{"compound": "cubic Mn2YH6", "space_group": "F-43m, #216", "method": "r²SCAN", "formation energy per atom [eV/atom]": -0.38}
{"compound": "cubic Hg3Zr", "space_group": "Pm-3m, #221", "method": "r²SCAN", "formation energy per atom [eV/atom]": -0.12}
{"compound": "orthorhombic Al3Ni2Ge", "space_group": "Pnma, #62", "method": "r²SCAN", "formation energy per atom [eV/atom]": -0.44}
{"compound": "ScSbSe3", "space_group": "Pnma", "method": "r2SCAN+rVV10", "formation energy per atom [eV/atom]": -1.13}
{"compound": "monoclinic VHf5C6", "space_group": "C2/m, #12", "method": "r²SCAN", "formation energy per atom [eV/atom]": -0.92}
{"compound": "orthorhombic Sn2Ir2Mg", "space_group": "Pmmn, #59", "method": "r²SCAN", "formation energy per atom [eV/atom]": -0.37}
{"compound": "rhombohedral AlCoO3", "space_group": "R-3, #148", "method": "r2SCAN+U", "formation energy per atom [eV/atom]": -2.26}
{"compound": "orthorhombic PbCs2Si", "space_group": "Ibca, #73", "method": "HSE", "formation energy per atom [eV/atom]": -0.11}
{"compound": "hexagonal MoVTa2C4", "space_group": "P6_3/mmc, #194", "method": "r²SCAN", "formation energy per atom [eV/atom]": -0.47}
{"compound": "rhombohedral Li3BO", "space_group": "R-3m, #166", "method": "r²SCAN", "formation energy per atom [eV/atom]": -1.25}
{"compound": "orthorhombic Ir3AuO8", "space_group": "Cmmm, #65", "method": "r²SCAN", "formation energy per atom [eV/atom]": -0.66}
{"compound": "monoclinic BiTlP2Se6", "space_group": "P2_1, #4", "method": "r²SCAN", "formation energy per atom [eV/atom]": -0.31}
{"compound": "TiIr2Zn", "space_group": "Fm-3m", "method": "r²SCAN", "formation energy per atom [eV/atom]": -0.80}
{"compound": "tetragonal VCu2AgSe4", "space_group": "P-42m, #111", "method": "r²SCAN", "formation energy per atom [eV/atom]": -0.53}
{"compound": "Ni2GaAs", "space_group": "Pmn21", "method": "GGA-PBEsol", "formation energy per atom [eV/atom]": -0.38}
{"compound": "hexagonal ScBa3Te5", "space_group": "P6_3/mcm, #193", "method": "r2SCAN+rVV10", "formation energy per atom [eV/atom]": -1.83}
{"compound": "orthorhombic MgKHF2", "space_group": "Pmma, #51", "method": "r2SCAN+rVV10", "formation energy per atom [eV/atom]": -2.53}
{"compound": "orthorhombic PtMgCu2O4", "space_group": "Cmmm, #65", "method": "r2SCAN+U", "formation energy per atom [eV/atom]": -1.27}
{"compound": "Rb3KTe4", "space_group": "Pbam", "method": "r2SCAN+rVV10", "formation energy per atom [eV/atom]": -1.00}
{"compound": "tetragonal PdRb16Ge7Cl46", "space_group": "I4/mmm, #139", "method": "r2SCAN+rVV10", "formation energy per atom [eV/atom]": -1.70}
{"compound": "tetragonal rutile vanadium(IV) oxide", "method": "r²SCAN", "formation energy per atom [eV/atom]": -2.62, "observed": "formation enthalpy -713 kJ/mol (tetragonal)"}
{"compound": "CaV4O11", "space_group": "Cmcm", "method": "r²SCAN", "formation energy per atom [eV/atom]": -2.65}
{"compound": "rhombohedral InZn2SbO6", "space_group": "R3, #146", "method": "HSE", "formation energy per atom [eV/atom]": -1.50}
{"compound": "monoclinic WK3N3", "space_group": "C2/m, #12", "method": "r²SCAN", "formation energy per atom [eV/atom]": -0.51}
{"compound": "rhombohedral ordered Sc0.5Al0.5N", "space_group": "R-3m, #166", "method": "r2SCAN+rVV10", "formation energy per atom [eV/atom]": -1.80}
{"compound": "hexagonal ZrY2B6", "space_group": "P6/mmm, #191", "method": "r²SCAN", "formation energy per atom [eV/atom]": -0.78}
{"compound": "trigonal Y2CaSe3", "space_group": "P-3m1, #164", "method": "r²SCAN", "formation energy per atom [eV/atom]": -2.12}
{"compound": "orthorhombic Y2TeSe2", "space_group": "Immm, #71", "method": "HSE06+D3", "formation energy per atom [eV/atom]": -1.99}
{"compound": "trigonal molybdenum sulfoselenide", "space_group": "P-3m1, #164", "method": "r2SCAN+D4", "formation energy per atom [eV/atom]": -0.87}
{"compound": "trigonal Ge6As2P6Se3", "space_group": "P31m, #157", "method": "r2SCAN+D4", "formation energy per atom [eV/atom]": -0.04}
{"compound": "orthorhombic BeZn2O3", "space_group": "Imm2, #44", "method": "HSE", "formation energy per atom [eV/atom]": -1.91}
{"compound": "hexagonal zirconium(III) nitride", "space_group": "P6_3/mmc, #194", "method": "r²SCAN", "formation energy per atom [eV/atom]": -1.95, "observed": "ZrN (Fm-3m): formation enthalpy -365.5 kJ/mol (298 K)"}